Computed values

When a sheet of HfSSe [P3m1] (5 layers) is calculated with PBE+D3(BJ), the conduction band minimum below the vacuum level is 5.13 eV.